DFT results

Within HSE, a silicon vacancy (V_Si) near the interface of SiO2 with (001)-oriented Si0.5Ge0.5 coherently strained to silicon (z = 4.9 Å into Si0.5Ge0.5, with z = 0 at interface 1, site surrounded by 2 Ge and 2 Si nearest neighbours) (remark: one site in one model; one charge is only metastable; the defect moves or rebonds away from this site; a nearby site is lower; a lower state of another sort isn't counted; this method missed its lab check) is found to have an ε(-2/-3) − E_VBM, Si0.5Ge0.5 of 0.86 eV, an energy from the -2/-3 defect transition level up to the Si0.5Ge0.5 CBM of -0.13 eV, a -2/-3 CTL referenced to the VBM of amorphous SiO2 of 4.84 eV and a CTL (-2/-3) depth below the a-SiO2 CBM of 2.63 eV.